formula, symmetry, functional, result, measured
tetragonal B₄Li₂O₇, #110, HSE06+D3, static permittivity 6.3, "static permittivity 9.5 (single crystal, (110)-cut <001>-propagation SAW substrate)"
P-phase NaNbO₃, #57, HSE, calculated band gap 3.90 eV, band gap 3.45 eV (orthorhombic perovskite)